CdZnPb10Te12 (space group C2/m) by rSCAN (remark: doubtful: it includes the strain energy of another functional's geometry) => E_form -0.44 eV per atom
GaInNSb (space group P3m1) by GGA-PBEsol => volume 21.4 Å³/atom